- Br3 Sb1 Sr3 in Pm-3m, #221: LDA theoretical band gap 1.43 eV
- Al1 Ga3 In2 N6 in P1, #1: HSE06 theoretical band gap 2.27 eV
- Be2SnGeAs4 in I-4, +2% biaxial strain in the (001) plane, other dimensions held: RS-DDH theoretical band gap 1.14 eV
- α-Ti in P63/mmc, +2% uniaxial strain along [0001]: HISS theoretical band gap 0.00 eV [observed: unstrained Ti (P63/mmc): band gap 0 eV (a metal, no gap)]
- LaCuO3 in R-3c: HSEsol theoretical band gap 0.00 eV
- rutile VO2 in P42/mnm, +1.5% biaxial strain in the (110) plane, other dimensions held: PBEsol theoretical band gap 0.00 eV [observed: unstrained VO2 (monoclinic): band gap 0.6 eV (semiconducting phase, approximate value)]
- Ac1 H1 O1 in R-3m, #166: RS-DDH theoretical band gap 5.13 eV
- Cu2 Ge1 S1 Te2 in Cm, #8: HSE12s+SOC theoretical band gap 0.00 eV
- As3 Cs1 Mg1 Zn3 in Pmm2, #25: r2SCAN0 theoretical band gap 1.98 eV
- Be3CdZn3Te7 in R3m: r2SCAN+D3(BJ)-ATM theoretical band gap 1.92 eV
- F6 Pb1 Rb2 Zn1 in Fm-3m, #225: PBEsol theoretical band gap 3.80 eV
- Ba2MgSe2I2 in I4/mmm: HSE06 theoretical band gap 2.62 eV
- Cd1 Se1 Sn1 Te1 in P63mc, #186: BEEF-vdW theoretical band gap 0.54 eV
- YNbSn in P4/nmm: LAK theoretical band gap 0.00 eV
- Au1 Mo1 Pt1 Ta1 in Pmmm, #47, using the TaMoRhPt cell parameters: r2SCAN theoretical band gap 0.00 eV
- B1 Cu3 S4 in I-42m, #121: HSE06 theoretical band gap 0.00 eV